{"compound": "Ti solute at the Σ9 (221)[1-10] STGB in bcc W", "system": "boundary loaded with 1.11 solute atoms per nm²", "method": "RPBE", "remark": "the same calculation in r2SCAN missed its lab check", "segregation energy at the most stable site, relative to the most stable site in bulk W (negative = bound) [eV]": -0.15}